Computed values

Task: estimate the SevenNet-l3i5 (machine-learned potential) result for LaNi2Ga (R-3m, #166).
Answer: elastic constant C44 21.81 GPa, Poisson's ratio (Hill average) 0.353, longitudinal speed of sound in a polycrystal 4.243 km/s, transverse speed of sound in a polycrystal 2.021 km/s and elastic Debye temperature 256.5 K